We ran r²SCAN on a neutral Si vacancy in CaFe2SiP [I4mm] (25-atom cell) (remark: doubtful) and found that its DOS spin polarization near E_F is -19.72 % and its largest on-site spin moment is 2.443 μB.
When a neutral vacancy on the Pt sublattice (V_Pt) (site 3 of 4) in tetragonal Pt9Cu2In [P4/mmm, tetragonal] (24-site supercell) is calculated with GGA-PBEsol, the density of states within about 0.4 eV of the Fermi energy is 0.869 states/eV per atom.
We ran HSEsol on orthorhombic lithium zirconate(010) [Cmmm, orthorhombic] (t_film = 9.5 Å) and found that its electron affinity (EA) is 1.81 eV.
In experiments on Al (phase not stated), the band gap is 0 eV (a metal, no gap). When rhombohedral aluminum [R-3m, rhombohedral] is calculated with HISS, the calculated band gap is 0.00 eV.
When tetragonal ordered Cd0.2Zn0.8S0.2Se0.8 [I-4m2, tetragonal] is calculated with HSE, the calculated band gap is 2.15 eV.
When a film with its surfaces parallel to the (110) planes of Sc3RuAg2 (film thickness ~9 Å, plane indexed on the ordered lattice, Mg replacing the outermost Ag atoms) is calculated with HSE12, the density of states within about 0.2 eV of the Fermi energy is 0.685 states/eV per atom.
When the (110) surface of Co4Zn [I4/m] (11.8 Å film) is calculated with EV93, the total magnetic moment per atom is 1.31 μB per atom.
When tetragonal ordered Zr0.5Ti1.5Ge [I4mm, tetragonal] is calculated with r²SCAN, the formation energy from the elements is -0.70 eV/atom.
We ran r²SCAN on monoclinic Sr2InSn(100) [P2_1/m, monoclinic] (t_film = 6.2 Å) and found that its WF is 3.06 eV.
When a neutral Al vacancy (14-fold site) in YAg4Al8 [C2/m] (26-atom cell, from the pure elements) is calculated with PET-OMat-S (machine-learned potential), the E_f is 0.61 eV.
When Fe substituting for Ir in Nb2Ir2GaBi [Fdd2] (1 in 8) is calculated with r²SCAN, the calculated HOMO-LUMO gap is 0.000 eV.
When a neutral vacancy on the N sublattice (V_N) in rhombohedral Zr3N [R-3c, rhombohedral] (32-site supercell) is calculated with GGA-PBEsol, the density of states within about 0.4 eV of the Fermi energy is 0.817 states/eV per atom.
We ran rVV10 on trigonal LaTlI [P-3m1, trigonal] and found that its hole effective mass (harmonic mean over directions) is 0.469 m_e, its Hill shear modulus is 13.14 GPa, its isotropic Young's modulus in the Voigt–Reuss–Hill (VRH) scheme is 33.87 GPa, its elastic stiffness c11 is 58.77 GPa and its elastic stiffness c12 is 21.03 GPa.
When a sheet of VTe2H [R3m] (1 layer) is calculated with r2SCAN+D3(BJ), the effective mass of electrons is 0.59 m_e.
We ran WC on a film with its surfaces parallel to the (001) planes of WCr2 (thickness ~13 Å, Mo replacing the outermost Cr atoms) and found that its WF is 4.28 eV.
We ran SevenNet-l3i5 (machine-learned potential) on cubic VCr3Ru4 [Im-3m, cubic] (remark: doubtful: the cell and its end members may not have kept one structure) and found that its ΔH_mix relative to VRu (Pm-3m) and CrRu (Pm-3m) is -1.772 meV atom⁻¹.
We ran rVV10 on a sheet of CuI [P-3m1] (3 layers) and found that its effective mass of electrons is 0.25 m_e.
When the (001) surface of Ti2Rh [Cmcm] (10.9 Å film) is calculated with GGA-PBEsol, the specific surface energy is 2.15 J/m².
When tetragonal Ta2VMo3 [P4/mmm, tetragonal] is calculated with r2SCAN+SOC, the density of states within about 0.2 eV of the Fermi energy is 0.706 states/eV per atom.
When trigonal TaCrN(10-10) [P31m, trigonal] (t_film = 8.7 Å) is calculated with GGA-PBEsol, the WF is 4.04 eV.
When anti-K2NiF4-type K4OBr2(100) (t_film = 12.8 Å) is calculated with GGA-PBEsol, the calculated direct band gap is 0.953 eV.
When tetragonal Hf5CoZn4(110) [P4/mmm, tetragonal] (t_film = 6.8 Å) is calculated with GGA-PBEsol, the density of states within about 0.2 eV of the Fermi energy is 0.991 states/eV per atom.
We ran DFT-LDA on a (001) film of RuIr3Co (about 10 Å thick (on the ordered crystal's own axes), with Ni for the outermost Ir) and found that its calculated band gap is 0.00 eV.
We ran r²SCAN on orthorhombic VW3Ir4 [Imm2, orthorhombic] and found that its ρ is 19.30 g cm⁻³, its average nearest-neighbor distance is 2.626 Å, its a-axis length is 5.567 Å, its unit-cell edge length b is 6.658 Å, its unit-cell parameter c is 6.366 Å and its mean V–neighbor distance (11 nearest neighbors) is 2.716 Å.